r2SCAN+U run on rhombohedral VScF₆ (space group R-3, #148) (remark: the magnetic order is undecided) finished: net magnetization = 0.2 μ_B/atom
r2SCAN meta-GGA run on cubic AuNa₂H₆ (space group Fm-3m, #225) finished: net magnetization = 0.0 μ_B/atom
DFT (PBE) run on tetragonal Al₂LaLiB₆ (space group I4/mmm, #139) finished: net magnetization = 0.0 μ_B/atom
r2SCAN+rVV10 run on tetragonal AuKS₂ (space group P4/mbm, #127) finished: net magnetization = 0.0 μ_B/atom